Zr3S4Te2 in P3m1, neutral Zr vacancy (site 3 of 3), 36-atom cell | HSE06+D3(BJ) (remark: doubtful: the cell, or its vacuum, may be too small for this result) | density of states N(E) averaged over approximately EF ± 0.4 eV: 0.149 states/eV per atom
CdHg2SeTe2 in I-4m2, Bi substituting for Te, 1 in 10 | r2SCAN+D4 (remark: doubtful) | net spin magnetization integrated over the cell: 0.500 μB | highest spin moment of any atom: 0.102 μB
La1 Sn6 Ta6 in P6/mmm, neutral Sn vacancy (VSn) (site 3 of 3), supercell size: 26 atoms, reference: pure elements | PBEsol | ΔEf: 3.70 eV
Ba1 Rh2 Zn1 in R3m | HSE06 | computed electronic band gap: 0.00 eV
Hf1 In2 Pt4 Sc1 in P-6m2 | r2SCAN+SOC | density of states N(E) averaged over approximately EF ± 0.4 eV: 0.484 states/eV per atom
Ga7 Te10 in R32, substitutional Fe impurity at the Te site (FeTe) (site 1 of 5), 1 out of 20 | r2SCAN0 (remark: doubtful) | computed widest band gap in the vicinity of the Fermi level: 2.082 eV | computed energy separation between the highest filled and lowest empty states: 2.082 eV
C1 Ga2 Mo2 in P6_3/mmc | r2SCAN+SOC | density of states N(E) averaged over approximately EF ± 0.4 eV: 0.404 states/eV per atom
Cu1 Rh2 Sc3 in P2/m | r2SCAN | density of states N(E) averaged over approximately EF ± 0.4 eV: 0.555 states/eV per atom